Compound	Space group	Case	Method	Energy relative to the unstrained cell [meV/atom]	Uniaxial stress, positive in tension [GPa]
AgCu	P4/mmm	-3% uniaxial strain along [001]	EAM (force field)	3.208	-2.252